Compound & Space group & System & Theory & Result \\
\hline
Ag2TeI6 & P-31m & sheet, 4 layers & PBEsol+D3 & ionisation energy 5.57 eV \\
Sn3PtS5Se3 & Pm & bromine dopant on a sulfur site (site 1 of 5), substituted fraction x = 1/10 & HSE06+D3(BJ) & calculated largest energy gap near the Fermi level 0.892 eV; calculated energy of the lowest unoccupied state relative to the highest occupied state 0.000 eV \\
LaPdSi & P63/mmc & - & PET-OMat-S (machine-learned potential) & cell volume per atom 22.6 Å³/atom \\
La2NiTiO6 & P21/c & (010) surface, 5.5 Å film & PBEsol & largest local spin magnetic moment μ_spin 1.455 μB \\
NbB3 & C2/c & tungsten dopant on a niobium site, x_W = 25% & r2SCAN & lattice constant a 5.338 Å; lattice parameter b 3.067 Å; lattice constant c 16.71 Å; avg. dopant–NN distance (12 neighbors) 2.401 Å; per-atom volume change ΔV/V0 -1.269 % \\
CaY2HfAs4 & P2/m & tantalum dopant on a hafnium site, substituted fraction x = 1/4 & PBEsol & substitutional energy 1.78 eV \\
Hf2Co3Al & P63/mmc & - & PBEsol & lattice constant a 5.000 Å; lattice constant c 7.578 Å; mass density 11.35 g cm⁻³; mean NN distance 2.519 Å; smallest interatomic separation 2.412 Å \\
Hf3NbAl2C2 & P3m1 & - & MS-B86bl & average DOS within approximately ±0.4 eV of the Fermi level 0.322 states/eV per atom \\
Fe5Sb4 & I4/m & - & PET-OMat-S (machine-learned potential) & elastic stiffness constant C44 38.56 GPa; Voigt-Reuss-Hill Poisson ratio ν_VRH 0.324; longitudinal acoustic velocity (polycrystalline average) 3.625 km/s; S-wave velocity of the polycrystalline material 1.850 km/s; Debye temperature from elastic constants 235.2 K \\
Mg3BePo4 & P-43m & - & r2SCAN & average electron effective mass 0.11 m0 \\
Ir2P3N & P21 & - & TPSS & average electron effective mass 1.57 m0 \\
Fe15GaGe4 & P4/mmm & - & PBEsol & average DOS within approximately ±0.4 eV of the Fermi level 0.823 states/eV per atom; electron spin polarization in an energy window around EF -51.06 %; Voigt–Reuss–Hill shear modulus 78.65 GPa; VRH-averaged elastic modulus E 209.6 GPa; elastic stiffness constant C11 260.7 GPa; elastic stiffness constant C12 182.6 GPa \\
Zn2PAs3 & Cmc21 & - & PET-OMAD-S (machine-learned potential) & formation enthalpy -0.05 eV/atom \\
1T-SnS2 & - & lithium dopant on a tin site, substituted fraction x = 1/9 & MACE-MPA-0+D3(BJ) (machine-learned potential) & substitutional energy 1.49 eV \\
Ba3Sr4 & I4/mmm & - & PBEsol & elastic stiffness constant C33 13.18 GPa; elastic stiffness constant C44 12.72 GPa; Voigt-Reuss-Hill Poisson ratio ν_VRH 0.266 \\
(010)-oriented Zr2CoSi surface & Pmc21 & thickness t = 15.9 Å & HSE06 & work function Φ 3.71 eV \\